DFT results

rutile GeO2 [P42/mnm, tetragonal] by r²SCAN+U => net magnetic moment 0.0 μB/atom
PbTi3O [Cmcm, orthorhombic] by revTPSS => net magnetic moment 0.0 μB/atom